According to hybrid DFT (HSE06), Ru$_{Ir}^{0}$ in Ru$_{5}$Ir (P$\bar{6}$2m, hexagonal) (36 atoms per supercell) has a density of states within about 0.4 eV of the Fermi level of 0.645 states/eV per atom.
According to mBEEF, the (001) surface of CuZrF6 (C2/m) (12.4 Å film) has a largest spin moment on one atom of 0.833 μB.
According to DFT (r2SCAN), the LaNi$_{4}$Si$_{2}$(101) surface (I4/mcm, tetragonal) (5.1 Å thick film) has a surface energy of 1.46 J/m2.
According to DFT (PBEsol), a neutral N interstitial in La5Ag2Sb (I4/mcm) (32-atom cell) has a density of states within about 0.4 eV of the Fermi level of 1.182 states/eV per atom.